First-principles data

With r2SCAN+U, we obtain for ZnMnP2O7 [P-1] an incompressibility of 130 GPa. With r2SCAN, we obtain for Fe3 Pd8 [#12] an incompressibility of 184 GPa. With r2SCAN, we obtain for Ni3AgN [Pm-3m] an incompressibility of 207 GPa. Calculations on Cu1 Pt1 Sc2 [#225] with r2SCAN yield an incompressibility of 124 GPa.